Simulation summary

Within DD-PBE0, C₁₈H₁₀F₆ in P-1, No. 2 (at 2 GPa) is found to have a calculated band gap of 2.41 eV.
CsK2RhO2 in I4/mmm (+3% biaxial strain in the (001) plane, other dimensions held) was studied in vdW-DF-cx, where its magnetic moment equals 0.33 μB/atom.
Within r²SCAN, CrPt₂In in P4/mmm, No. 123 (-1.2% biaxial strain in the (001) plane) is found to have a lattice constant a of 4.074 Å, a lattice constant c of 3.878 Å, a density of 14.37 g/cm³, a mean distance to the nearest neighbour of 2.812 Å, a shortest distance from Cr to its first shell of neighbours of 2.812 Å and a longest distance from Cr to its first shell of neighbours of 2.881 Å.
Within PET-OMAD-S (machine-learned potential), La₄Al₃Cd in C2/m, No. 12 is found to have a bulk modulus of 54 GPa.
Within HSE06, UPd₂Ge₂ in I4/mmm, No. 139 is found to have a volume of 18.6 Å³/atom.
Within PBEsol+D3, MgHgGe2P4 in I-4 (-1.2% uniaxial strain along [001]) is found to have a volume of 21.5 Å³/atom.
Mg₃PtGa₃Ge₂ in P-62m, No. 189 was studied in r²SCAN, where its formation energy equals -0.39 eV/atom.
Within PBEsol, ordered Hg₂SnS₁.₅Te₁.₅ in P3m1, No. 156 is found to have a density of states within about 0.4 eV of the Fermi level of 0.287 states/eV per atom.
Within N12, ZnInPS in R3m is found to have an elastic Debye temperature of 322.7 K.
1T-NbTe₂ in P-3m1, No. 164 (-1.6% uniaxial strain along [11-20]) was studied in PBEsol+D3(BJ)-ATM, where its density of states within about 0.2 eV of the Fermi level equals 0.627 states/eV per atom, its mean Fermi velocity equals 4.883 10⁵ m/s, its energy relative to the unstrained cell equals 1.998 meV/atom and its uniaxial stress, positive in tension equals -1.789 GPa.
Within MACE-MPA-0 (machine-learned potential), Ir₂Ni in Cmcm, No. 63 is found to have a volume of 13.5 Å³/atom.
Within rVV10, SiTe₂ in Pa-3, No. 205 is found to have a formation energy of 0.24 eV/atom.